According to ωB97X-D3(BJ), the gas-phase protolysis SiCl(CH3)3 + PH3 → CH3Si(CH3)2PH2 + HCl has a Si–P internuclear separation for the new bond in the first-listed product of 2.25 Å, a Mayer bond order of the first product's new silicon–phosphorus bond of 1.04, a Hirshfeld charge of Si in the first product of 0.33 e, a H–Cl internuclear separation for the new bond in the second-listed product of 1.28 Å and a MBO of the newly formed H–Cl bond in product 2 of 0.99.